Calculated properties

formula & space group & system & theory & result \\
\hline
Cd6S2SeTe3 & P3m1 & - & Stillinger-Weber (force field) & mean atomic volume 29.7 Å^3/atom \\
Rh7Ga & Fm-3m & uniaxially strained by +1.6% along [001] & LDA & calculated E_gap 0.00 eV \\
MgAuZn & Pm & lattice parameters set to MgRhZn values & AM05 & calculated E_gap 0.00 eV \\
SrMgZn2 & Amm2 & - & r2SCAN+SOC & electronic density of states near the Fermi level (within about 0.2 eV) 0.506 states/eV per atom; average electron speed at the Fermi level 6.120 10⁵ m/s \\